{"formula": "actinium iron cobalt boride AcFeCoB2", "sg": "I-4m2", "xc": "DFT-r2SCAN", "small-sphere absorption in water over the 400–700 nm range [μm²/μm³]": 17, "small-sphere absorption in water over the 700–1350 nm range [μm²/μm³]": 5.9}
{"formula": "calcium copper zinc silicide CaCuZnSi2", "sg": "I-4m2", "xc": "DFT-r2SCAN", "small-sphere absorption in water over the 400–700 nm range [μm²/μm³]": 11, "small-sphere absorption in water over the 700–1350 nm range [μm²/μm³]": 8.7}
{"formula": "intermetallic CuAg6Au5", "sg": "Immm", "xc": "DFT-r2SCAN", "small-sphere absorption in water over the 400–700 nm range [μm²/μm³]": 36, "small-sphere absorption in water over the 700–1350 nm range [μm²/μm³]": 0.83}
{"formula": "intermetallic TaCoNiGa", "sg": "F-43m", "xc": "DFT-r2SCAN", "small-sphere absorption in water over the 400–700 nm range [μm²/μm³]": 10, "small-sphere absorption in water over the 700–1350 nm range [μm²/μm³]": 5.4}
{"formula": "gold iridium telluride AuIrTe4", "sg": "P2/m", "xc": "r2SCAN+rVV10", "small-sphere absorption in water over the 400–700 nm range [μm²/μm³]": 13, "small-sphere absorption in water over the 700–1350 nm range [μm²/μm³]": 3.0}
{"formula": "intermetallic Sr3MgGa", "sg": "Cmcm", "xc": "DFT-r2SCAN", "small-sphere absorption in water over the 400–700 nm range [μm²/μm³]": 39, "small-sphere absorption in water over the 700–1350 nm range [μm²/μm³]": 6.6}
{"formula": "Ba2Au3ZnIn4", "sg": "P-4m2", "xc": "DFT-r2SCAN", "small-sphere absorption in water over the 400–700 nm range [μm²/μm³]": 24, "small-sphere absorption in water over the 700–1350 nm range [μm²/μm³]": 5.4}
{"formula": "SrYZn2", "sg": "P4/mmm", "xc": "DFT-r2SCAN", "small-sphere absorption in water over the 400–700 nm range [μm²/μm³]": 19, "small-sphere absorption in water over the 700–1350 nm range [μm²/μm³]": 8.4}
{"formula": "Y4Ru2Au", "sg": "R-3m", "xc": "DFT-r2SCAN", "small-sphere absorption in water over the 400–700 nm range [μm²/μm³]": 19, "small-sphere absorption in water over the 700–1350 nm range [μm²/μm³]": 4.7}
{"formula": "Ga17Al12", "sg": "I-43m", "xc": "DFT-r2SCAN", "small-sphere absorption in water over the 400–700 nm range [μm²/μm³]": 2.2, "small-sphere absorption in water over the 700–1350 nm range [μm²/μm³]": 0.59}
{"formula": "intermetallic MgWNi6", "sg": "P4/mmm", "xc": "DFT-r2SCAN", "small-sphere absorption in water over the 400–700 nm range [μm²/μm³]": 9.1, "small-sphere absorption in water over the 700–1350 nm range [μm²/μm³]": 2.3}
{"formula": "intermetallic LaPtAl2", "sg": "Cmcm", "xc": "DFT-r2SCAN", "small-sphere absorption in water over the 400–700 nm range [μm²/μm³]": 20, "small-sphere absorption in water over the 700–1350 nm range [μm²/μm³]": 5.0}
{"formula": "iron ruthenium silicide FeRu3Si2", "sg": "P4/mmm", "xc": "DFT-r2SCAN", "small-sphere absorption in water over the 400–700 nm range [μm²/μm³]": 11, "small-sphere absorption in water over the 700–1350 nm range [μm²/μm³]": 6.2}
{"formula": "intermetallic RuIn2", "sg": "P4/mmm", "xc": "DFT-r2SCAN", "small-sphere absorption in water over the 400–700 nm range [μm²/μm³]": 21, "small-sphere absorption in water over the 700–1350 nm range [μm²/μm³]": 13}
{"formula": "TaRuRhCu", "sg": "F-43m", "xc": "DFT-r2SCAN", "small-sphere absorption in water over the 400–700 nm range [μm²/μm³]": 9.4, "small-sphere absorption in water over the 700–1350 nm range [μm²/μm³]": 4.5}
{"formula": "A15 Zr3Sn", "sg": "Pm-3n", "xc": "DFT-r2SCAN", "small-sphere absorption in water over the 400–700 nm range [μm²/μm³]": 17, "small-sphere absorption in water over the 700–1350 nm range [μm²/μm³]": 5.2}